DFT results

With HSE06, we obtain for AgCd2GaSe4 (space group Cm) a shortest interatomic distance of 2.373 Å.

With PBEsol, we obtain for the tetragonal Hf3Fe2Cu (110) surface (space group P4/mmm) (6.6 Å slab) an E_surf of 2.13 J m-2.

With HSE06, we obtain for Ge substituting for As (site 2 of 2) in Al5As4Sb (space group Cm) (1 in 12) (remark: doubtful: it includes the strain energy of another functional's geometry) a substitutional energy of 2.30 eV.

Calculations on a neutral rubidium vacancy in orthorhombic RbKPtTe2 (space group Imm2) (supercell size: 40 atoms) with v2-sregTM yield a calculated largest gap near E_F of 0.972 eV and a calculated electronic gap between occupied and empty levels of 0.000 eV.

Calculations on the (100) surface of CuAsSe (space group Pnma) (5.8 Å film) with r2SCAN+SOC yield an electron affinity of 4.48 eV.

Calculations on S substituting for As (site 3 of 5) in In3Al3PAs5 (space group Pm) (1 in 10) with r2SCAN+rVV10 yield a calculated largest gap near E_F of 0.894 eV and a calculated electronic gap between occupied and empty levels of 0.000 eV.

Calculations on the monoclinic Ba2CoB2O6 (100) surface (space group C2/m) (12.5 Å slab) with r2SCAN+rVV10 (remark: not the ground state; doubtful: it includes the strain energy of another functional's geometry) yield an E_surf of 0.93 J m-2.

Calculations on tetragonal Ba3SbClBr2 (space group P4/mmm) with LDA yield a volume of 40.2 Å³/atom.

With BEEF-vdW, we obtain for the (010) surface of InAl2B2As5 (space group Cm) (5.6 Å film) an electron affinity of 5.05 eV.

Calculations on Ti10SiGe (space group C2/m) with SCAN+rVV10 (remark: doubtful: it includes the strain energy of another functional's geometry) yield a ΔE_f of -0.29 eV atom⁻¹.

Calculations on a 2D form of orthorhombic Ge2SeTe (space group Pmc21) (2 ML) with MS2 (remark: doubtful) yield an IP of 4.25 eV.

Calculations on tetragonal YPd5Sn (space group P4/mmm) with rMS-RPBEl yield a D(E) averaged from about 0.4 eV below to about 0.4 eV above E_F of 0.237 states/eV per atom.

With PET-OMat-S (machine-learned potential), we obtain for the (001) surface of Hf2Ta3 (space group C2/m) (11.6 Å film) an E_surf of 1.96 J m-2.

With PET-OMat-S (machine-learned potential), we obtain for a neutral cobalt-on-tantalum antisite in tetragonal TaNb2Co9 (space group P4/mmm) (48-atom cell, chemical potentials of the pure elements) a formation energy of 1.96 eV.

With v2-sregTM, we obtain for the (11-20) surface of CoPtNiAl (space group R3m) (8.1 Å film) a vacuum work function of 4.61 eV.

With HSE06, we obtain for the tetragonal Sc2SbTe (110) surface (space group P4/mmm) (5.8 Å slab) a D(E) averaged from about 0.2 eV below to about 0.2 eV above E_F of 0.466 states/eV per atom.